compound	space group	method	remark	formation energy [eV per atom]
K-Zn-Bi compound KZnBi	P4/nmm	PET-OMAD-S+D3(BJ) (machine-learned potential)	-	-0.25
AgSbO2	R-3m	MS0	-	-0.29
MgHg2S3	Cc	DFT-HSE06	-	-0.69
copper gallium telluride CuGa2Te4	Aem2	DFT (LDA)	doubtful: it includes the strain energy of another functional's geometry	-0.18
CdHgSSe	P3m1	DFT (LDA)	-	-0.38
Sr2La2CoW2O12	R-3m	DFT-PBEsol	-	-2.71
potassium gold hafnium telluride K2Au2HfTe4	C222	PET-MAD-S 1.6 (machine-learned potential)	-	-0.78
InNbO4 (indium niobate)	Cc	r2SCAN+rVV10	-	-2.50
KAcCl4	Fd-3m	DFT-r2SCAN	-	-2.61
Ca2Pd3AgIn4	P-4m2	DFT-r2SCAN	-	-0.56
iridium indium bismuth oxide IrIn2BiO8	Cmmm	SevenNet-l3i5 (machine-learned potential)	-	-1.08
PtTaS2Te2	P3m1	MACE-MPA-0 (machine-learned potential)	doubtful: it includes the strain energy of another functional's geometry	-0.46
CoNiW2P4	P-3m1	DFT-r2SCAN	-	-0.51
TiNbW2Ru4Co8	I4mm	DFT-PBEsol	-	-0.14
Ag2CaBr4	C2/m	PET-OMAD-S (machine-learned potential)	-	-1.13
Sc-Pt-Cu compound Sc2PtCu2	I4/mmm	SOGGA	doubtful: it includes the strain energy of another functional's geometry	-0.60